Simulation summary

Crystal & System & Method & Remark & Harmonic band position averaged over modes with intensities as weights [cm^-1] \\
\hline
hydroxylated α-cristobalite SiO2(101) (single silanols, 4.9 OH/nm²) & band of the Si-O stretch of OH bonded to Si (mixed with the motion of the slab's own bonds; the higher in wavenumber of 2 such; 2 modes per cell) at the reacting site before the step O-HfCl3* + N2H4 → O-HfCl2(NHNH2)* + HCl (earlier: HfCl4 binds at O-H and loses Cl as HCl), computational cell 1.6 nm² in area & rev-vdW-DF2 & such values missed their lab check in r2SCAN+rVV10 & 958 \\